Simulation summary

crystal  space group  system  functional  remark  result
MoIr2Co  Ama2  -  r2SCAN  -  density of states within about 0.4 eV of the Fermi level 0.580 states/eV per atom; spin polarisation near the Fermi level 4.55 %; largest spin moment on one atom 1.570 μB
V6PdPt  Pm-3  1 + 1 superlattice  HSE06  -  density of states within about 0.4 eV of the Fermi level 0.830 states/eV per atom
Ta4VWMn2  P4/mmm  superlattice, 1/1 stacking  LDA  -  density of states within about 0.4 eV of the Fermi level 0.731 states/eV per atom
CoNiGa2  P4/mmm  superlattice, 2/2 stacking  WC  -  density of states within about 0.4 eV of the Fermi level 0.538 states/eV per atom
Ag3Al  Pmmn  -  r2SCAN+rVV10  -  density of states within about 0.4 eV of the Fermi level 0.291 states/eV per atom
LaCoGe2Si  I4mm  -  MS-PBEl  -  density of states within about 0.4 eV of the Fermi level 0.365 states/eV per atom
LaAg2In2  I4/mmm  -  PBEsol  -  density of states within about 0.4 eV of the Fermi level 0.611 states/eV per atom
NbWIr6  P-6m2  1 + 1 superlattice  LDA  -  density of states within about 0.4 eV of the Fermi level 0.480 states/eV per atom
AgHfZrPd  P4mm  -  MS-PBEl  -  density of states within about 0.4 eV of the Fermi level 0.519 states/eV per atom
MgAgHf2Zr2Pd2  P4mm  superlattice, 2/2 stacking  r2SCAN  -  density of states within about 0.4 eV of the Fermi level 0.518 states/eV per atom
GdInAl2  P4/mmm  -  HSE06  -  density of states within about 0.4 eV of the Fermi level 0.320 states/eV per atom; spin polarisation near the Fermi level -10.39 %; largest spin moment on one atom 7.146 μB
Ta2S  P4/nmm  -  r2SCAN  -  density of states within about 0.4 eV of the Fermi level 0.468 states/eV per atom
Mg4RhAu2Ag  R-3m  -  r2SCAN  -  density of states within about 0.4 eV of the Fermi level 0.322 states/eV per atom
aluminum monotelluride  P6_3/mmc  -  r2SCAN+D3(BJ)-ATM  -  density of states within about 0.4 eV of the Fermi level 0.306 states/eV per atom
WCo4Pt  F-43m  -  r2SCAN+rVV10  -  density of states within about 0.4 eV of the Fermi level 1.049 states/eV per atom; spin polarisation near the Fermi level -54.97 %; largest spin moment on one atom 1.832 μB
Ba4PbP  P4/mmm  -  r2SCAN+SOC  -  density of states within about 0.4 eV of the Fermi level 0.513 states/eV per atom
AlB2-type LuB2  P6/mmm  -  LDA (VWN)  -  density of states within about 0.4 eV of the Fermi level 0.289 states/eV per atom
CoTeS  Pmn2_1  -  PBEsol  -  density of states within about 0.4 eV of the Fermi level 0.734 states/eV per atom; spin polarisation near the Fermi level 0.40 %; largest spin moment on one atom 0.203 μB
MgLaGa4  F-43m  -  r2SCAN  -  density of states within about 0.4 eV of the Fermi level 0.648 states/eV per atom
HfZrTiN  Cm  1 + 1 superlattice  PBEsol  -  density of states within about 0.4 eV of the Fermi level 0.740 states/eV per atom
PdTeSe  P3m1  superlattice, 3/3 stacking  rVV10  -  density of states within about 0.4 eV of the Fermi level 0.513 states/eV per atom
HfTiAg2  P4mm  superlattice, 1/1 stacking  PBEsol  doubtful: the average over energy may be far from the value at the Fermi level itself, and can even change the other way  density of states within about 0.4 eV of the Fermi level 0.533 states/eV per atom
yttrium platinum borocarbide  I4/mmm  -  r2SCAN+rVV10  -  density of states within about 0.4 eV of the Fermi level 0.302 states/eV per atom
Fe6RuIr  P-3m1  superlattice, 2/2 stacking  PBEsol  -  density of states within about 0.4 eV of the Fermi level 1.214 states/eV per atom
K2Ga2O2TeS  Pmm2  3 + 3 superlattice  PBEsol  doubtful: the k-mesh, or the interpolation on it, may be too coarse  density of states within about 0.4 eV of the Fermi level 0.173 states/eV per atom
Zr2TaAu  P4/mmm  -  r2SCAN  -  density of states within about 0.4 eV of the Fermi level 0.967 states/eV per atom
SrMg2Cu  Cmcm  -  BEEF-vdW  -  density of states within about 0.4 eV of the Fermi level 0.552 states/eV per atom
Cr2HfZrTa2C6  Pmn2_1  superlattice, 2/2 stacking  PBEsol  not the ground state  density of states within about 0.4 eV of the Fermi level 0.457 states/eV per atom; spin polarisation near the Fermi level 37.02 %; largest spin moment on one atom 1.950 μB
CrHfN2  I4_1/amd  -  GAM  -  density of states within about 0.4 eV of the Fermi level 0.281 states/eV per atom; spin polarisation near the Fermi level 18.43 %; largest spin moment on one atom 2.975 μB
Cu2TlInSe4  I-4  superlattice, 1/1 stacking  r2SCAN  -  density of states within about 0.4 eV of the Fermi level 0.147 states/eV per atom
Y6HfTiO2  P4/mmm  superlattice, 1/1 stacking  r2SCAN  doubtful: the cells may be in different spin or electronic states, so their differences needn't come from the stated change  density of states within about 0.4 eV of the Fermi level 1.127 states/eV per atom
InGaBiAs  Pmm2  superlattice, 3/3 stacking  PBEsol  -  density of states within about 0.4 eV of the Fermi level 0.132 states/eV per atom